First-principles data

Formula, Symmetry, Case, Theory, Remark, Result
Cs2CdI4, P21/m, "Al substituting for Cd, 1 in 4", r²SCAN+D4, doubtful: it includes the strain energy of another functional's geometry, energy of substitution 1.2 eV
hexagonal Laves phase Be2W, -, "neutral Be vacancy (V_Be) (site 1 of 2), 36-atom cell", hybrid DFT (HSE06), -, DOS within ~0.4 eV of EF 0.214 states/eV per atom
Ga6N3P2As, C222, "S substituting for P, 1 in 4", AM05, doubtful: it includes the strain energy of another functional's geometry, energy of substitution 0.2 eV
tetragonal V3Ag2, #139, -, MACE-MPA-0 (machine-learned potential), doubtful: it relaxed to a cell whose proportions differ from the given one's by over 8%, bulk modulus B0 109 GPa